DFT results

Crystal  Space group  Case  Theory  Remark  Result  experiment
(001) AlAg$_2$ surface  #15  11.5 Å slab  MGGAC  -  work function 4.69 eV  -
(11-20) ZnCsAs surface  #187  4.2 Å slab  HSE06  -  surface energy 0.26 J/m2  -
aluminum  #213  Ge substitutional (site 1 of 2), on 1 of 40 sublattice sites  LDA  doubtful: it includes the strain energy of another functional's geometry  substitution energy 0.19 eV  -
Bi$_2$Na  #227  -  r²SCAN  doubtful  density of states within about 0.4 eV of the Fermi level 0.522 states/eV per atom  -
Sr3Ca2Al5Sn  P-6m2  neutral Sr vacancy (5-fold site), 33-atom cell  HSE06  -  density of states within about 0.4 eV of the Fermi level 0.360 states/eV per atom  -
Pd9Cu2Bi  P4/mmm  Au substituting for Pd (site 2 of 4), 1 in 18  r2SCAN+rVV10  doubtful: it includes the strain energy of another functional's geometry  substitution energy -0.13 eV  -
anatase titanium dioxide  -  As dopant on an O site, on 1 of 20 sublattice sites  HISS  -  calculated widest gap near the Fermi level 2.073 eV; calculated gap between filled and empty levels 2.073 eV; net spin moment of the cell 1 μB; largest spin moment on one atom 0.455 μB  undoped TiO2 (anatase, I41/amd): band gap = 3.2 eV (bulk value)
(010) SnPb$_5$S$_6$ surface  #12  12.5 Å slab  r²SCAN  -  electron affinity 3.11 eV  -